ordered Ga0.2Al0.8N (I-4, No. 82), (100) face, thickness t = 10.4 Å / TASK / electron affinity (EA) 3.93 eV
Ti5Si3 (P63/mcm), Ag substituting for Ti (8-fold site), 1 in 30 / DFT (r2SCAN) / cell parameter a 7.443 Å / lattice parameter c 5.129 Å / ⟨d⟩ from the doped site to its 8 NNs 2.655 Å / relative variation of the volume per atom 0.276 %
BaSrZnAl (R3m, No. 160), point defect O_i×, 28-atom supercell / DFT (r2SCAN) / max. displacement of host atoms 0.212 Å
ZrVO4 (P2/c, No. 13), point defect Va_V×, 24-atom host supercell, chemical potentials taken from the elemental phases / r²SCAN+rVV10 (remark: doubtful: it includes the strain energy of another functional's geometry) / formation energy 9.45 eV